{"compound": "interstitial hydrogen in amorphous indium germanium oxide (In:Ge = 5:1)", "system": "mean over O sites bonded to 1 In + 2 Ge", "method": "r2SCAN", "remark": "a learned potential made the glass; not checked against measurements", "energy relative to the average O site (charge +1) [eV]": 0.50}
{"compound": "interstitial hydrogen in amorphous indium–gallium–tin–zinc oxide, In:Ga:Sn:Zn = 2:1:1:2", "system": "mean over O sites bonded to 1 Ga + 1 Sn + 2 Zn", "method": "r2SCAN", "remark": "a learned potential made the glass; not checked against measurements", "energy relative to the average O site (charge +1) [eV]": 0.04}